Simulation summary

CdZn15Si8O32 (P1) by r²SCANh → formation energy -2.3 eV/atom
Zn2SnSiP4 (I-4), interstitial S by the study of a defect (r²SCAN, against HSE06's band edges) → defect's formation energy in mid-gap, under the growth that favours it 2.85 eV, interstitial's formation energy in mid-gap, from its element 1.85 eV
Zr2V3Ru (P63/mmc) by DFT-r2SCAN (remark: the magnetic order is undecided) → largest atomic moment 0.39 μB, magnetisation 0.00 T, size of the spin polarisation at Fermi level 0.00 %, lead of parallel spins over the best other order -1 meV per magnetic atom
Mg7Sn(CO3)8 (R-3), non-spin-polarized by r²SCAN+U → formation energy -2.2 eV/atom
Ta16C8SbAs7 (P-6m2) by DFT-PBEsol → volume 14 Å³/atom
Tl2SnO3 (Pnma) by DFT-HSE06 → calculated band gap 1.8 eV
Hf2Ni21B6 (Fm-3m) by DFT-r2SCAN → bulk modulus 245 GPa
MnSn2Te4 (R-3m) by r²SCAN+rVV10 → exfoliation energy 20.99 meV/Å²
Mg4TeSe2S (R3m) by G0W0 from r²SCAN → calculated band gap by G0W0 1.89 eV
K2Mo3O10 (C2/c) by G0W0 from r²SCAN → calculated excess of the least direct gap over the band gap by G0W0, before the exciton 0.00 eV
GeC6P2H18Cl4 (P2_1/c), (101)-oriented surface by r²SCAN+rVV10 → surface energy 0.1 J/m2
NbBe4 (I4/mmm), (101) surface by DFT-r2SCAN → work function 4.8 eV
Ti5TaC3 (C2/m), N_{i} by DFT-r2SCAN → binding energy of one added N atom 2.90 eV, volume that one added N atom takes up 1.0 Å³, change of the cell's net moment with one N atom added 0.00 μB
HfZr2Rh3 (Cmcm), (100)-oriented surface by r²SCAN+rVV10 → work function 3.7 eV
Ti9SnO20 (C2/m) by evGW0 → calculated band gap 3.9 eV
alpha-PtO2 (P-3m1), (0001) surface by r²SCAN+rVV10 → ionization potential 7.2 eV
Bi2CuFeO6 (R3) by DFT-HSE06 → formation energy -1.0 eV/atom
Heusler Co2FeSi by r²SCAN, from the Fermi surface → mean plasma frequency 6.30 eV
NiSb2O4 (P42/mbc), (110) surface by r²SCAN+U → adsorption energy of H on an anion 0.86 eV
ZnNiGeO4 (Pnma), (100) surface by r²SCAN+U → surface energy 0.8 J/m2
PbCuO2 (Imma) by DFT-r2SCAN → bulk modulus 96 GPa
alpha-Li3BN2 by derived from HSE06, and from the study of self-trapping (r²SCAN, with the carrier's self-interaction removed) → calculated band gap less the depth of the self-trapped hole's level 3.52 eV
CuIn2AsTe2 (I-4m2) by r²SCAN+rVV10 → calculated band gap 0.1 eV
Hf3SiO (Cmcm), (010)-oriented surface by r²SCAN+rVV10 → work function 3.8 eV
MnNb8Mo3O32 (P1) by DFT-r2SCAN → bulk modulus 132 GPa
ordered Cd0.5Zn0.5Te (P-4m2) by DFT-r2SCAN → volume 32 Å³/atom
KV3O7 (C2/m) by r²SCAN+U → formation energy -2.5 eV/atom
Ni2Cu (P-3m1), (0001) surface by the study of adsorption in HSE06 (starting from r²SCAN's structures) → adsorption energy of C by HSE06 3.536 eV, adsorption energy of CH3 by HSE06 0.78 eV, adsorption energy of C less that of CH3 by HSE06 2.75 eV
ordered Mg0.4Cd0.2Zn0.4Se (I-4m2) by DFT-r2SCAN → electronic permittivity by r2SCAN 5.44
Mn2Al2Ge (C2/m) by DFT-r2SCAN → density 5.08 g/cm³, energy above competing phases 139 meV/atom, cohesive energy 3.63 eV/atom, states at Fermi level 0.30 per eV per atom
Sr2Hf3O8 (C2/m), Vac_{O} (q = 0), in the oxygen-rich limit by DFT-r2SCAN → formation energy 6.9 eV
Ti3Cu3O (Fd-3m), (111)-oriented surface by DFT-r2SCAN → adsorption energy of O by r2SCAN -3.53 eV, adsorption energy of OOH by r2SCAN 1.59 eV, adsorption energy of O less that of OOH by r2SCAN -5.12 eV